First-principles data

compound, symmetry, theory, result
Mo₆AlGe, Pm-3, r2SCAN, interband part of Im ε(ω) at a photon energy of 3 eV 25; interband part of Im ε(ω) at a photon energy of 5 eV 13
Fe₃PtAl₄, Pmmm, r2SCAN, Fe–Al nearest-neighbor distance 2.56 Å; Pt–Al nearest-neighbor distance 2.60 Å
C₁₈H₃₆La₂O₁₈S₆, P-1, HSE06, calculated energy band gap 5.14 eV
C₂₀H₄₄N₄NiO₄P₂S₄, P-1, r2SCAN+rVV10, mean Bader atomic volume of sulfur 32.0 Å^3